crystal, space group, method, remark, energy difference ΔE with respect to the P3m1 phase [meV per atom]
rock-salt MgS, "Fm-3m, cubic", PET-OMAD-S (machine-learned potential), -, -76.80
AuPbBi, "Fddd, orthorhombic", DFT-PBEsol, doubtful, -33.54